Calculated properties

With G0W0@ωB97X-D3(BJ)//ωB97X-D3(BJ), we obtain for gaseous Se(tBu)Cl (name: (tert-butyl)chloroselenium) (remark: not checked against measurements) an ionization energy of occupied level 12, counted from the highest, degenerate levels grouped of 21.3 eV, an ionization energy of occupied level 13, counted from the highest, degenerate levels grouped of 22.8 eV, an ionization energy of occupied level 14, counted from the highest, degenerate levels grouped of 25.4 eV and an ionization energy of occupied level 15, counted from the highest, degenerate levels grouped of 26.3 eV. With G0W0@ωB97X-D3(BJ)//ωB97X-D3(BJ), we obtain for gaseous CHF2CN (name: difluoroacetonitrile) (remark: not checked against measurements) an ionization energy of occupied level 12, counted from the highest, degenerate levels grouped of 40.5 eV. With G0W0@ωB97X-D3(BJ)//ωB97X-D3(BJ), we obtain for gaseous BMe2(OSiH3) (name: dimethyl(siloxy)borane) (remark: not checked against measurements) an ionization energy of occupied level 12, counted from the highest, degenerate levels grouped of 22.3 eV, an ionization energy of occupied level 13, counted from the highest, degenerate levels grouped of 23.0 eV and an ionization energy of occupied level 14, counted from the highest, degenerate levels grouped of 31.1 eV.